[r2SCAN] amorphous InGaZnO4, O atom (bonded to 1 In, 1 Ga and 1 Zn; to 1 In, 1 Ga and 2 Zn without the defect; 2.72 Å from the defect) at an O vacancy (charge 0; the missing O was bonded to 1 In, 1 Ga and 1 Zn; nearest metals In at 1.4 Å, Ga at 1.6 Å, Zn at 2.3 Å, Zn at 2.8 Å and Zn at 3.0 Å) (remark: not checked against measurements; a learned potential made the glass; with the core hole its sign may differ): O 1s XPS binding energy shift (initial-state approximation) referenced to the mean of all O sites in the defect-free film = -0.09 eV, O 1s binding energy shift in the initial-state approximation, relative to the same atom without the defect = 0.08 eV